DFT (r2SCAN) gives WFe2B2 [P4/mbm] an enthalpy of formation of -0.30 eV per atom.